* Cu (111), bare, reaction HfCp(NMe2)3 → C11H22HfN3* + H* (by C-H scission; HfCp(NMe2)3 = (cyclopentadienyl)tris(dimethylamido)hafnium), surface cell area 0.88 nm²: r²SCAN+rVV10 (remark: not checked against measurements) ΔE_rxn (separated reactants → adsorbed products) -0.87 eV
* reaction Ru(cymene)(chd)* → Ru(cyclo[C(CH(CH2)(CH3))CHCHC(CH3)CHCH])(chd)* + H* on Ru(10-15), chd: 1,3-cyclohexadiene, cymene: p-cymene: optB88-vdW//rev-vdW-DF2 (remark: this method puts whole depositions too far uphill) ΔE of reaction with adsorbates at infinite separation 0.16 eV
* the reaction cyclo[CH(O)CHCH2CH2CHCH]* → chd* + O* on Ir(211), chd: 1,3-cyclohexadiene: RPBE//rev-vdW-DF2 (remark: not checked against measurements) ΔE of reaction with adsorbates at infinite separation -1.63 eV
* CH3CCC(CH3)O(ads) → CH3CCCCH3(ads) + O(ads) on the Mo(110) surface: rev-vdW-DF2 (remark: not checked against measurements) ΔE of reaction with adsorbates at infinite separation -1.42 eV
* the reaction TiI3* → TiI2* + I* on Al-terminated γ-TiAl(110): rev-vdW-DF2 (remark: this method puts whole depositions too far uphill) ΔE of reaction with adsorbates at infinite separation 0.22 eV
* scission of surface-bound CHC(C)O into surface-bound CCO and CH on Rh(211) predosed with O to 16.9 atoms/nm², supercell area of 1.07 nm²: rev-vdW-DF2 (remark: not checked against measurements; the surface itself rearranges; the layer rearranges into a higher form than its reference, and a lower one may exist; an adsorbed state may be short-lived; the layer rearranges into a lower form than its reference; the layer has a lower arrangement that the search missed; may include a further rebuilding of the surface; the layer is metastable) ΔE of reaction with adsorbates at infinite separation -0.59 eV
* RuSi(110) (CsCl type, Ru/Si-terminated): cyclo[CH(SiH3)CHCHCHCH]* → cyclo[CH(SiH2)CHCHCHCH]* + H*: r²SCAN+rVV10//rev-vdW-DF2 (remark: not checked against measurements) ΔE of reaction with adsorbates at infinite separation -0.03 eV
* *SiBr2I → *SiBr2 + *I on t-MoSi2(112) (tetragonal phase, Si-terminated): rev-vdW-DF2 (remark: not checked against measurements) ΔE of reaction with adsorbates at infinite separation -0.44 eV
* a-Si3N4 surface bearing 4.3 NH2 groups and 4.3 NH groups per nm², reaction [C2H3O2]* + HfCp(OMe)3 → OMe* + [C2H3O2]Hf(C5H5)(OMe)2 (HfCp(OMe)3 = (cyclopentadienyl)trimethoxohafnium) at a full inhibitor layer of acetic acid (bound by AcOH + NH2* → C2H3O2* + NH3; 4.3 per nm²), surface cell area 1.16 nm²: ωB97M-V//r²SCAN+rVV10 (remark: not checked against measurements; its edge-sharing tetrahedra may be unusually reactive; one patch of a glass that a learned potential made; the by-product is still bonded; the slab has a lower form) ΔE (separated reactants → intermediate with by-product still attached) 0.12 eV
* hydrogen-terminated silicon (110) surface with one H atom on each topmost Si, reaction Si-H* + SiH3Cl → Si-Cl* + SiH4, surface cell area 1.25 nm²: ωB97M-V//r²SCAN+rVV10 (remark: not checked against measurements) ΔE_rxn (separated reactants → adsorbed products) -0.21 eV, ΔE_rxn (separated reactants → separated products) -0.06 eV, product desorption energy 0.15 eV
* bond cleavage in Ta(NH3)Cl3* yielding Ta(NH3)Cl2* + Cl* on ε-TaN(10-11) terminated by N atoms: optB88-vdW//rev-vdW-DF2 (remark: this method puts whole depositions too far uphill) ΔE of reaction with adsorbates at infinite separation -0.50 eV
* amorphous Si44N62H26 (a model of SiN:H at 20 at.% H concentration), reaction Si-H + H2O → Si-OH + H2 of one molecule with one Si-H bond, lowest value found among bonds of this type: r²SCAN+rVV10 (remark: this method missed its lab check on reaction energies; the glass is a bond-switching model) final-state energy relative to the free reactant molecule and pristine glass (by-product in the gas phase, negative if exoergic) -1.46 eV
* *C2H5 → *CH3 + *CH2 on the Al-terminated (110) facet of Al3Ti: RPBE//rev-vdW-DF2 (remark: not checked against measurements) ΔE of reaction with adsorbates at infinite separation 0.33 eV
* amorphous silicon oxycarbide with 9% C and no H (modelled as Si42C10O64), reaction Si-C + H2O → Si-OH + H-C of one molecule with one Si-C bond, at one 1.94 Å bond picked for a low transition state, with the attacked Si bonded to 3 O and 1 C, and the leaving C to 4 Si at angles of 106°, 110° and 114° to the bond: r²SCAN on r²SCAN+rVV10 geometries (remark: the same calculation in r2SCAN+rVV10 missed its lab check on reaction energies; the glass is a bond-switching model) overall reaction energy from the free gas molecule and guest-free glass to the product (negative if downhill) -1.23 eV
* the reaction CHC* + O* → C2* + OH* on W(110): r²SCAN+rVV10//rev-vdW-DF2 (remark: not checked against measurements) ΔE of reaction with adsorbates at infinite separation 1.13 eV
* reaction ZrI3* → ZrI2* + I* on Si-terminated ZrSi2(021) (axes c < a < b): r²SCAN+rVV10//rev-vdW-DF2 (remark: this method puts whole depositions too far uphill) ΔE of reaction with adsorbates at infinite separation -0.26 eV
* Cl-terminated Ge(111) with one Cl per top-layer Ge atom, etch step (*Ge)3GeCl + Cl(g) → (*Ge)2GeCl2 + *Ge• (Cl• breaking the Ge-Ge back bond), 1.25 nm² supercell: rev-vdW-DF2//r²SCAN+rVV10 (remark: not checked against measurements; its electronic state is in doubt; other bonds change too; without the halogen atom's spin-orbit coupling) reaction energy ΔEr from the isolated reactants to the product -0.96 eV
* surface reaction Al(CH3CH(CH2)CH3)F(ads) → AlF(ads) + CH3CH(CH2)CH3(ads) on aluminum-terminated RuAl(100): r²SCAN+rVV10//rev-vdW-DF2 (remark: this method puts whole depositions too far uphill) ΔE of reaction with adsorbates at infinite separation 0.72 eV
* a-HfO2 slab with 6.7 surface OH per nm², reaction PhSH → SPh* + H* (by S-H scission; PhSH = benzenethiol), surface cell area 1.19 nm²: ωB97M-V//r²SCAN+rVV10 (remark: not checked against measurements; one patch of a glass that a learned potential made) ΔE_rxn (separated reactants → adsorbed products) -0.99 eV
* Hf2Si2O5N2 (amorphous), reaction Hf-N + H2O → Hf-OH + H-N of one molecule with one Hf-N bond, mean of representative bonds, n = 3: PBE0-D3(BJ) on r²SCAN+rVV10 geometries (remark: the same calculation in r2SCAN+rVV10 missed its lab check on reaction energies; a learned potential made the glass; the search is unsure in glasses with a metal; many such bonds gave no path; at some sites the attacked bond doesn't fully break) overall reaction energy from the free gas molecule and guest-free glass to the product (negative if downhill) 0.33 eV
* H-terminated Si(001)-(2×1) apart from the reaction site, with one C atom in the nearest equivalent top-layer site not bonded to the reaction site, reaction Cl* + H* → HCl(g) (recombinative desorption) at the two atoms of one dimer (Si-Cl and Si-H), 2.36 nm² supercell: HSE06-D3(BJ)//r²SCAN+rVV10 with a CCSD(T) cluster correction (remark: not checked against measurements) reaction energy including product desorption 2.93 eV, ΔE_rxn (adsorbed products, before desorption) 2.76 eV, E_des of the gaseous product 0.18 eV
* cyclo[CCCHCHCHCH]* → CCHCHCHCHC* on the Si-terminated (110) slab of Mo3Si: RPBE//rev-vdW-DF2 (remark: not checked against measurements) ΔE of reaction with adsorbates at infinite separation 0.91 eV
* reaction of the adsorbed tetramethylethylenediamine complex Co(tmeda)Cl2 with adsorbed AlCl2 to yield the adsorbates Co(tmeda)Cl and AlCl3 on CoAl(110) terminated by aluminum and cobalt, tmeda: tetramethylethylenediamine: RPBE//rev-vdW-DF2 (remark: this method puts whole depositions too far uphill; may include the slab's own magnetism) ΔE of reaction with adsorbates at infinite separation -0.55 eV
* MoO2* → MoO* + O* on the Mo/N-terminated β-Mo2N(001) surface: RPBE//rev-vdW-DF2 (remark: this method puts whole depositions too far uphill) ΔE of reaction with adsorbates at infinite separation 1.66 eV